DFT results

Mg5ZnO6(110) surface (space group P-4m2), film 7.9 angstroms in thickness by HSE -> avg. NN distance rNN 1.895 Å, separation of the film's two opposite outermost atomic planes 5.883 Å, minimum nearest-neighbour distance 1.820 Å
CsF2 (space group I4/mmm), Rb substituting for Cs, 1 in 18 by HSE -> lattice constant a 4.188 Å, c-axis length 17.45 Å, average of the 9 shortest interatomic distances from the doping site 3.189 Å, volumetric strain based on volume per atom -0.589 %